Simulation summary

At the RPBE//r2SCAN+rVV10 level, the reaction C5H13O3Si* + H2O → C5H14O3Si + OH* at a full inhibitor layer of trimethoxy(propyl)silane (bound by Si(nPr)(OMe)3 + H* → SiC5H13O2* + CH4O; 1.8 per nm²) on TiN(111) capped by 1 ML O in the next-layer N positions, with one in three O bearing H (1.62 nm² supercell) (remark: r2SCAN+rVV10 missed its lab check on layers' densities and losses; a higher saddle may lie on the way) shows an ETS − EIS, with the adsorbed state as initial state (IS) of 2.12 eV and a transition-state energy relative to the separated reactants of 1.86 eV.